Calculated properties

Calculations on a (112̄0)-oriented surface of R8 Si (H-terminated 7.1 Å slab) with LAK yield a theoretical bandgap energy of 1.9 eV. As measured, bulk Si (cubic, Fd-3m) has a band gap of 1.12 eV (298 K).

With PBE, we obtain for hexagonal Al6 La1 Y1 [P6̄m2] a compression modulus of 67 GPa.

Calculations on a (112̄0)-oriented surface of 2H-AlP (t_film = 3.9 Å) with LDA yield an ionization energy of 6.2 eV.

With PBE+rVV10L, we obtain for BaPbZr2O6 [Amm2] a theoretical largest Eg near the Fermi energy of 3.464 eV and a theoretical occupied-unoccupied gap of 3.464 eV.

With optB88-vdW, we obtain for Y2Pd2Pb [P4/mbm] (remark: doubtful) an average DOS within approximately ±0.2 eV of the Fermi level of 0.559 states/eV per atom.

With PBEsol, we obtain for cubic Ba1 Sr3 [Fm3̄m] a compression modulus of 12 GPa.

With r²SCAN, we obtain for a neutral S vacancy (3-fold site) in a sheet of S3 Ti1 (32 atoms/cell) (remark: doubtful) an ionization energy of 5.9 eV.

Calculations on the (010) surface of MoFeAl6 [C2/m] (9.1 Å film) with SevenNet-l3i5 (machine-learned potential) yield a surface energy γ of 1.5 J/m2.

With r²SCAN, we obtain for a (112̄0)-oriented surface of CuPt-ordered GaAlAs₂ (t_film = 10.1 Å) an ionization energy of 5.4 eV.

With MACE-MPA-0 (machine-learned potential), we obtain for orthorhombic Mo1 Si6 W2 [C222] an average volume per atom of 13 Å³/atom.

Calculations on the (100) surface of PtPdGeSi [Pmn21] (5.4 Å film) with SCAN (remark: doubtful: it includes the strain energy of another functional's geometry) yield a surface energy γ of 1.5 J/m2.

Calculations on a substitutional Au impurity in fcc Rh (site fraction 1/27) with PBEsol yield an energy of substitution of 0.8 eV.

With PBEsol, we obtain for neutral Hf on the Ti site in tetragonal Hf1 O6 Sr2 Ti1 [I4/m] (40 atoms/cell) a mean outward relaxation of the nearest neighbours around the defect of 0.077 angstrom and a maximum host-atom displacement Δr_max of 0.141 angstrom.

Calculations on trigonal C1 Hf1 Mo1 N1 [P3m1] with r²SCAN yield an average DOS within approximately ±0.2 eV of the Fermi level of 0.362 states/eV per atom and a mean Fermi velocity ⟨vF⟩ of 3.556 10⁵ m/s.

With AM05, we obtain for triclinic Hf1 O8 Ti1 V2 [P1] a theoretical bandgap energy of 0.0 eV.

With MS2, we obtain for a (112̄0)-oriented surface of trigonal As1 In3 P1 Sb1 [P3m1] (t_film = 4.3 Å) an ionization energy of 5.2 eV.

Calculations on Ge7C [P-3m1] with PBE yield an average DOS within approximately ±0.4 eV of the Fermi level of 0.126 states/eV per atom.

With PBEsol+D3(BJ), we obtain for a neutral Hg vacancy (site 2 of 2) in CdHgZnS3 [P3m1] (36-atom cell) (remark: doubtful: the moment doesn't fit the electron count, so bands are partly filled on this k-mesh) a M_tot per cell of 0.878 Bohr magnetons and a max. atomic spin moment ms of 0.190 Bohr magnetons.

With optB88-vdW, we obtain for orthorhombic Co1 Pd1 [Pmmn] a magnetization M of 1.0 μB/atom. When Co1 Pd1 (phase not stated) is measured, the saturation moment per atom is 1.16 μB.

With PET-OMat-S (machine-learned potential), we obtain for neutral Mg on the Zn site in cubic Mg1 O4 Zn3 [P4̄3m] (32-atom host supercell, chemical potentials taken from the elemental phases) a formation energy E_f of -2.4 eV.

With PBE, we obtain for rhombohedral S5 Se1 Sn3 [R3] (remark: doubtful: it includes the strain energy of another functional's geometry) a formation energy of -0.4 eV atom⁻¹.

Calculations on Cs3SnPb2Br9 [P-3m1] with PBE yield a formation energy of -1.4 eV atom⁻¹.

With LDA, we obtain for the (010) surface of TaW [Cmm2] (9.2 Å film) an electron work function of 4.6 eV.

Calculations on neutral S on the Se site in rhombohedral In2 S1 Se1 [R3m] (28-atom host supercell, chemical potentials taken from the elemental phases) with rev-vdW-DF2 yield a formation energy E_f of -0.3 eV.